DFT results

DFT (LDA) predicts that TaCu3 [P4/mmm] has an average volume per atom of 13 Å³ per atom.
DFT (r2SCAN) predicts that BaCaLi2Zn2 [P-3m1] has an average DOS within approximately ±0.2 eV of the Fermi level of 0.772 states/eV per atom.
HSE12 gives RuIr3 [Pmmm] an average DOS within approximately ±0.2 eV of the Fermi level of 0.609 states/eV per atom and a ⟨vF⟩ of 7.220 10⁵ m/s.
r2SCAN+rVV10 predicts that Zn3AsBrCl2 [Pm] (remark: doubtful: it includes the strain energy of another functional's geometry) has a mixing energy relative to Zn3AsCl3 and Zn3AsBr3 in the Pm structure of 1.508 meV/atom.
DFT-PBEsol gives V2Ir3Ga [P4/mmm] a basal-plane ρλ of 6.705 10⁻¹⁶ Ω m², a ρ0λ along c of 11.22 10⁻¹⁶ Ω m², a ν (Hill average) of 0.301, a polycrystalline longitudinal elastic wave velocity vl of 5.421 km s⁻¹, a transverse sound velocity vt of the polycrystalline aggregate of 2.894 km s⁻¹ and a Debye temperature from elastic constants of 403.6 K.
PET-OMAD-S (machine-learned potential) gives MgCdSSe [P3m1] (-1.5% (0001) biaxial strain) an average volume per atom of 25 Å³ per atom.
DFT (r2SCAN) gives Zn6Se2Te3S [C2] an E_f of -0.4 eV per atom.
DFT (r2SCAN) predicts that ScNb3Zr2 [P-62m] has an average volume per atom of 21 Å³ per atom.
vdW-DF-C09 gives PbCO2Cl [C2/m] (-1% (010) biaxial strain) a strain energy of 1.164 meV/atom and a ⟨σ∥⟩ (tension positive) of -1.182 GPa.
DFT (r2SCAN) gives TiAgZn [P-6m2] (fixed HfAgZn cell) an average DOS within approximately ±0.2 eV of the Fermi level of 0.893 states/eV per atom and a ⟨vF⟩ of 3.067 10⁵ m/s.
DFT (r2SCAN) gives CoCu5 [P4/mmm] (+0.75% uniaxial strain parallel to [001]) an average volume per atom of 11 Å³ per atom.
BLYP predicts that Fe2BiSbO8 [Immm] (+2.4% uniaxial strain parallel to [100]) has a total magnetic moment per atom of 0.0 μ_B/atom.
WC gives CrB-type scandium monosilicide an average DOS within approximately ±0.4 eV of the Fermi level of 0.544 states/eV per atom.
optB86b-vdW+U predicts that RbCrTeS [Cm] (remark: doubtful: it includes the strain energy of another functional's geometry) has a mixing energy relative to RbCrS2 and RbCrTe2 in the R3m structure of 60.66 meV/atom.
PET-OMat-S (machine-learned potential) predicts that La2PtPdP2 [P-6m2] (-2% biaxial strain in the (0001) plane) has an average volume per atom of 21 Å³ per atom.
hybrid DFT (HSE06) predicts that Al4ZnGa [P4/mmm] has a calculated bandgap of 0.0 eV.